DFT results

transition-state theory on r2SCAN+rVV10 run on a-Si3N4 with an areal density of 4.3 per nm² for NH2 and 4.3 per nm² for NH, HfCl4 adsorbed on a full inhibitor layer of pivalic acid (bound by tBuCOOH + NH2* → C5H9O2* + NH3; 3.4 per nm²), 1.16 nm² cell, gas at 10 Pa (remark: not checked against measurements; one patch of a glass that a learned potential made; the slab has a lower form; with estimated vibrations) finished: common logarithm of the fraction of sites occupied by the intact molecule at equilibrium at 250 °C, disregarding reactions = -9.8